First-principles data

1. gaseous CH2=CF, name: 1-fluorovinyl radical: binary-encounter-Bethe (BEB) theory on G0W0 levels//ωB97X-D3(BJ) (remark: not checked against measurements) electron-impact TICS at 100 eV 5.50 Å², electron-impact TICS at 200 eV 4.64 Å², electron-impact TICS at 500 eV 2.86 Å², electron-impact TICS at 1000 eV 1.77 Å²
2. gaseous tBuBr, name: tert-butyl bromide: binary-encounter-Bethe (BEB) theory on G0W0 levels//ωB97X-D3(BJ) (remark: not checked against measurements) electron-impact TICS at 100 eV 15.3 Å², electron-impact TICS at 200 eV 11.8 Å², electron-impact TICS at 500 eV 6.78 Å², electron-impact TICS at 1000 eV 4.07 Å²
3. gaseous BF2Br, name: bromodifluoroborane: binary-encounter-Bethe (BEB) theory on G0W0 levels//ωB97X-D3(BJ) (remark: not checked against measurements) electron-impact TICS at 100 eV 7.34 Å², electron-impact TICS at 200 eV 6.16 Å², electron-impact TICS at 500 eV 3.81 Å², electron-impact TICS at 1000 eV 2.36 Å²
4. gaseous [NbCl5]2, name: niobium pentachloride dimer: binary-encounter-Bethe (BEB) theory on G0W0 levels//ωB97X-D3(BJ) (remark: not checked against measurements) electron-impact TICS at 100 eV 41.1 Å², electron-impact TICS at 200 eV 31.7 Å², electron-impact TICS at 500 eV 18.2 Å², electron-impact TICS at 1000 eV 10.9 Å²
5. gaseous GaCl3(NMe3), name: trichloro(trimethylamine)gallium: binary-encounter-Bethe (BEB) theory on G0W0 levels//ωB97X-D3(BJ) (remark: not checked against measurements) electron-impact TICS at 100 eV 22.8 Å², electron-impact TICS at 200 eV 18.2 Å², electron-impact TICS at 500 eV 10.9 Å², electron-impact TICS at 1000 eV 6.69 Å²
6. gaseous SbF2Cl, name: chlorodifluoroantimony: binary-encounter-Bethe (BEB) theory on G0W0 levels//ωB97X-D3(BJ) (remark: not checked against measurements) electron-impact TICS at 100 eV 9.08 Å², electron-impact TICS at 200 eV 7.55 Å², electron-impact TICS at 500 eV 4.61 Å², electron-impact TICS at 1000 eV 2.84 Å²
7. gaseous (CH2SiH2)3, name: 1,3,5-trisilacyclohexane: binary-encounter-Bethe (BEB) theory on G0W0 levels//ωB97X-D3(BJ) (remark: not checked against measurements) electron-impact TICS at 100 eV 19.7 Å², electron-impact TICS at 200 eV 14.9 Å², electron-impact TICS at 500 eV 8.35 Å², electron-impact TICS at 1000 eV 4.97 Å²
8. gaseous ScH3, name: scandium trihydride: binary-encounter-Bethe (BEB) theory on G0W0 levels//ωB97X-D3(BJ) (remark: not checked against measurements) electron-impact TICS at 100 eV 5.45 Å², electron-impact TICS at 200 eV 4.13 Å², electron-impact TICS at 500 eV 2.36 Å², electron-impact TICS at 1000 eV 1.42 Å²